{"compound": "Bi5ScSn3", "space_group": "P-6m2", "method": "r²SCAN+rVV10", "E_f [eV/atom]": 0.02}
{"compound": "CuO3Ru", "space_group": "P2_1/c", "method": "r²SCAN", "average volume per atom [Å³ per atom]": 10.6}